Simulation summary

Within TM, In2Al3N5 [I-4m2] is found to have a volume of 12.3 Å³ per atom. Within HSE06, tetragonal Sn₂Hf₂O [P4/mmm, #123] is found to have a formation energy of -0.69 eV per atom.